Computed values

When Ti2ZnN (space group #63) is calculated with r2SCAN+rVV10, the magnetic moment is 0.00 μB per atom.

When Co4InO8 (space group #216) is calculated with r2SCAN+U (remark: without scattering by spins), the a-axis lattice thermal conductivity κ_lat at 300 K (r2SCAN+U, phonon BTE) is 18.23 W/m-K, the b-axis κL at 300 K from the phonon BTE with r2SCAN+U is 17.41 W/m-K, the c-axis lattice thermal conductivity at 300 K from the Boltzmann transport equation with r2SCAN+U is 17.84 W/m-K, the maximum directional κL at 300 K from the r2SCAN+U phonon Boltzmann transport equation is 18.68 W/m-K and the average κL at 300 K without isotope scattering (r2SCAN+U, phonon BTE) is 17.99 W/m-K.